cobalt (space group Fm-3m), solute element Cu at the (111)-oriented free surface, Cu dopant occupying a step-edge Co lattice site, one dopant per 7.3 Å step length, non-reconstructed (332) vicinal slab, 11.3 Å terraces, close-packed B-step with a triangular microfacet; PBEsol; μ(Cu) 0.1 μB
non-crystalline In-Ga oxide of metal composition In:Ga = 1:2, Ga atom (bonded to 5 O; 3.14 Å from the defect) at an O vacancy holding two H (charge 0; as two H on metals; the missing O was bonded to 2 Ga; nearest metals Ga at 1.7 Å, Ga at 1.9 Å, Ga at 2.6 Å, In at 3.4 Å and In at 3.5 Å); r²SCAN (remark: not checked against measurements; a learned potential made the glass; includes a lasting rearrangement of the glass; with the core hole its sign may differ); ΔE$_B$(Ga 1s, initial state) with respect to the pristine-film Ga average -0.22 eV; initial-state contribution to the Ga 1s binding energy shift, referenced to the same atom with no defect present -0.15 eV
AbC AcB-stacked PtSSe on PtS$_2$, with PtSSe ordered Se-Pt-S from the bottom, stacking listed bottom to top, anions in uppercase, layers strained to a common in-plane lattice constant; LDA (remark: not checked against measurements); energy of the valence band top measured from the vacuum level above -6.087 eV; CBM energy referenced to the top-surface vacuum level -5.244 eV
amorphous SiOCN network in which 11% of the atoms are hydrogen (simulation cell Si$_{40}$O$_{40}$N$_{18}$C$_{10}$H$_{14}$), reaction Si-C + CH3OH → Si-OCH3 + H-C of one molecule with one Si-C bond, scissile bond 1.91 Å, one site picked for a low-lying TS, Si reaction center bound to 1 O and 3 C, departing C bound to 4 Si at 106°, 107° and 122° from the scissile bond; transition-state theory on r2SCAN+rVV10 (remark: not checked against measurements; the glass is a bond-switching model; no tunnelling or back reaction); lg A at 900 °C (prefactor A in s⁻¹, incl. ZPVE contribution) 12.1